Computed values

Sn5Co3Ge (space group C2/m, No. 12) by r²SCAN => mean Bader charge (Co) -0.49 e, mean Bader charge (Sn) 0.29 e, mean Bader charge (Ge) 0.00 e
AgTl3I5 (space group P-62c, No. 190) by HSE06 => calculated band gap 1.49 eV
NaClO4·H2O (space group C2/c, No. 15) by r2SCAN shifted to the HSE06 gap => refractive index at 589 nm (at 41° from a) 1.48, refractive index at 589 nm (along b) 1.51, refractive index at 589 nm (at 21° from c) 1.51
Al3Dy2Ge4 (space group Cmce, No. 64) by r²SCAN => permittivity at 633 nm (ε1) 1.1, permittivity at 633 nm (ε2) 35